Calculated properties

- monoclinic TiCrS₄ (space group P2/m): rev-vdW-DF2 density of states within about 0.2 eV of the Fermi level 0.392 states/eV per atom, spin polarisation near the Fermi level 68.68 %, largest spin moment on one atom 2.202 μB